At the DFT-PBE level, In3GaTe4 in I422 shows an enthalpy of formation of -0.25 eV per atom.
According to r2SCAN+D4+SOC, AgGaSSe in P-6m2 has an enthalpy of formation of -0.18 eV per atom.
According to optB86b-vdW, LuAlO3 in R32 (remark: doubtful: it includes the strain energy of another functional's geometry) has an enthalpy of formation of -3.37 eV per atom.
According to DFT-PBEsol, Fe2PtNi2 in I4mm (remark: doubtful) has an enthalpy of formation of -0.07 eV per atom.
According to PET-OMat-S (machine-learned potential), AlB5N4P2 in P3m1 (remark: doubtful: it includes the strain energy of another functional's geometry) has an enthalpy of formation of -0.21 eV per atom.
At the DFT-PBE level, Cr2AuPb2 in I41/amd shows an enthalpy of formation of 0.44 eV per atom.
According to DFT-PBE, MgCd2ZnTe4 in Cm has an enthalpy of formation of -0.55 eV per atom.
At the PBE+D2 level, TiNb2N3 in P-3m1 (remark: doubtful: it includes the strain energy of another functional's geometry) shows an enthalpy of formation of -1.38 eV per atom.